Simulation summary

1. CdI2-type NiO2, ε_[1-100] = +1.5%, uniaxial: DSH calculated smallest direct gap 2.709 eV
2. PbBiVO5 [P-1], -1.5% uniaxial strain along [001], other dimensions held: HSE06 calculated smallest direct gap 4.042 eV
3. B2NP [P3m1], +3% biaxial strain in the (10-10) plane: N12 calculated smallest direct gap 0.586 eV
4. C6H4ClNO2 [P1], under 4 GPa pressure: r2SCANh calculated smallest direct gap 4.053 eV
5. AlScPAs [P3m1]: LDA calculated smallest direct gap 1.522 eV
6. KNS3 [R3m]: HSE06 calculated smallest direct gap 0.373 eV, hole mass (harmonic mean over directions) 0.997 m_e, elastic constant C11 25.02 GPa, elastic constant C12 11.37 GPa, elastic constant C13 1.05 GPa, elastic constant C33 5.91 GPa
7. ordered Si0.25Ge0.75 [R-3m]: HSE06 calculated smallest direct gap 1.075 eV
8. Al2InBP4 [Amm2]: PBEsol calculated smallest direct gap 0.463 eV